First-principles data

Crystal, Symmetry, Case, Method, Remark, Result
Ta₂NiS₄ (tantalum nickel sulfide), P3̄m1, -, "Meep, on r2SCAN+rVV10", -, wire grid polarizer contrast ratio at 365 nm 27.2 dB; TM transmittance of the wire-grid polarizer at 365 nm 66 %
Y3VO6, Cmc21, -, "Meep, on r2SCAN+U with the gap of HSE06", -, wire grid polarizer contrast ratio at 365 nm 1.2 dB; TM transmittance of the wire-grid polarizer at 365 nm 92 %
AlHf₃C₂ MAX phase, -, "gap: HSE06, wavelength: 365, period: 100, width: 30, height: 150", an index that was given by hand, with an index that was given by hand, wire grid polarizer contrast ratio at 365 nm 25.9 dB; TM transmittance of the wire-grid polarizer at 365 nm 65 %; n_film(365 nm) 2.57; imaginary part of the film's refractive index at 365 nm 2.14
BiSc₅Se₄ (bismuth scandium selenide), Immm, -, "Meep, on r2SCAN", -, wire grid polarizer contrast ratio at 365 nm 15.0 dB; TM transmittance of the wire-grid polarizer at 365 nm 68 %
Cu₂ZrAl intermetallic, P4/mmm, -, "Meep, on r2SCAN", -, wire grid polarizer contrast ratio at 365 nm 31.2 dB; TM transmittance of the wire-grid polarizer at 365 nm 66 %
pyrochlore Pt₂Y₂O₇, -, -, "Meep, on r2SCAN with the gap of HSE06", -, wire grid polarizer contrast ratio at 365 nm 0.6 dB; TM transmittance of the wire-grid polarizer at 365 nm 96 %
Zr₆Cu₁₆Al₇ intermetallic, Fm3̄m, -, "Meep, on r2SCAN", -, wire grid polarizer contrast ratio at 365 nm 23.2 dB; TM transmittance of the wire-grid polarizer at 365 nm 65 %
Mn₅Fe₅Si₆ (manganese iron silicide), Amm2, -, "Meep, on r2SCAN", -, wire grid polarizer contrast ratio at 365 nm 24.9 dB; TM transmittance of the wire-grid polarizer at 365 nm 65 %
Tc₂N (technetium nitride), P6₃/mmc, "gap: HSE06, wavelength: 365, period: 100, width: 30, height: 150", "Meep, on PBEsol", -, wire grid polarizer contrast ratio at 365 nm 43.7 dB; TM transmittance of the wire-grid polarizer at 365 nm 63 %
Fe₂Rh₅Ge (iron rhodium germanide), P4/mmm, -, "Meep, on r2SCAN", -, wire grid polarizer contrast ratio at 365 nm 30.8 dB; TM transmittance of the wire-grid polarizer at 365 nm 70 %
Nb₆Co₁₆Ge₇ (niobium cobalt germanide), Fm3̄m, -, "Meep, on r2SCAN", -, wire grid polarizer contrast ratio at 365 nm 31.3 dB; TM transmittance of the wire-grid polarizer at 365 nm 66 %
TaNiB, Cmcm, -, "Meep, on r2SCAN", -, wire grid polarizer contrast ratio at 365 nm 38.9 dB; TM transmittance of the wire-grid polarizer at 365 nm 64 %
Fe₇Co intermetallic, P4/mmm, -, "Meep, on r2SCAN", -, wire grid polarizer contrast ratio at 365 nm 35.9 dB; TM transmittance of the wire-grid polarizer at 365 nm 65 %
zeta-dimanganese nitride, -, -, "Meep, on r2SCAN", -, wire grid polarizer contrast ratio at 365 nm 24.8 dB; TM transmittance of the wire-grid polarizer at 365 nm 65 %
G-phase Co₁₆Hf₆Si₇, -, -, "Meep, on r2SCAN", -, wire grid polarizer contrast ratio at 365 nm 30.0 dB; TM transmittance of the wire-grid polarizer at 365 nm 67 %
SnHgCu₂Te₃Se, Cm, -, "Meep, on r2SCAN+rVV10", -, wire grid polarizer contrast ratio at 365 nm 25.8 dB; TM transmittance of the wire-grid polarizer at 365 nm 66 %
Fe₁₃Zn₃ intermetallic, Pm3̄m, -, "Meep, on r2SCAN", -, wire grid polarizer contrast ratio at 365 nm 30.4 dB; TM transmittance of the wire-grid polarizer at 365 nm 68 %
Y₅AsSe₄, Immm, -, "Meep, on r2SCAN", -, wire grid polarizer contrast ratio at 365 nm 8.6 dB; TM transmittance of the wire-grid polarizer at 365 nm 76 %
Sm₆RuO₁₂ (samarium ruthenium oxide), R3̄, -, "Meep, on r2SCAN with the gap of HSE06", -, wire grid polarizer contrast ratio at 365 nm 7.8 dB; TM transmittance of the wire-grid polarizer at 365 nm 70 %
CuCd2InSe4, I-42m, -, "Meep, on r2SCAN+rVV10 with the gap of HSE06", -, wire grid polarizer contrast ratio at 365 nm 8.5 dB; TM transmittance of the wire-grid polarizer at 365 nm 77 %
Zr₃Mn₄Si₄ (zirconium manganese silicide), Immm, "gap: HSE06, wavelength: 365, period: 100, width: 30, height: 150", an index that was given by hand, with an index that was given by hand, wire grid polarizer contrast ratio at 365 nm 29.9 dB; TM transmittance of the wire-grid polarizer at 365 nm 67 %; n_film(365 nm) 2.26; imaginary part of the film's refractive index at 365 nm 3.02
YOs₂Si₂ (yttrium osmium silicide), I4/mmm, -, "Meep, on r2SCAN", -, wire grid polarizer contrast ratio at 365 nm 21.2 dB; TM transmittance of the wire-grid polarizer at 365 nm 67 %
ScCaSbTe, P6₃mc, -, "Meep, on r2SCAN+rVV10 with the gap of HSE06", -, wire grid polarizer contrast ratio at 365 nm 26.4 dB; TM transmittance of the wire-grid polarizer at 365 nm 66 %
TiNb₂C₃ (titanium niobium carbide), C2/m, "gap: HSE06, wavelength: 365, period: 100, width: 30, height: 150", "Meep, on PBEsol", -, wire grid polarizer contrast ratio at 365 nm 49.4 dB; TM transmittance of the wire-grid polarizer at 365 nm 60 %